Computed values

We ran rev-vdW-DF2 on the band of the Si-O stretch of OH bonded to Si (mixed with the motion of the slab's own bonds; the lower in wavenumber of 2 such; 5 modes per cell) on α-quartz SiO2(10-10) with 7.6 vicinal silanols per nm² (1.3 nm² supercell) and found that its ⟨d⟩ of the stretching bonds is 1.647 Å.
We ran DFT (PBEsol) on the band of the Si-H stretch of SiH bonded to three Si (one mode per cell) at the reacting site after the step GeH4(g) → GeH3* + H* (at two bonded surface atoms (bare Si and bare Si)) on otherwise H-covered Si(110) (1.3 nm² cell) (remark: the product may have lower forms) and found that its ⟨d⟩ of the stretching bonds is 1.509 Å.